Calculated properties

When an isolated W adatom on Ti(0001) is calculated with transition-state theory on r²SCAN+rVV10 with PBEsol's prefactor (remark: this method missed its lab check on barriers; functionals disagree on its spin; only a scale, as the barrier is under 3 kT), the rate constant k_hop(100 °C) per path, easiest direction is 8.7e+10 s⁻¹, the rate constant k_hop(250 °C) per path, easiest direction is 2e+11 s⁻¹ and the rate constant k_hop(400 °C) per path, easiest direction is 3.1e+11 s⁻¹. When the (10-10) surface of GaN, capped with one F per top-layer Ga and one H per top-layer N, after removal of 4.1 N per nm² with 3 F put in place of each (in-plane supercell area: 0.99 nm2) is calculated with HSE06//r²SCAN+rVV10, the valence band maximum of the slab's upper half relative to vacuum is -10.01 eV and the vacuum-referenced CBM projected on the upper half of the slab is -6.11 eV.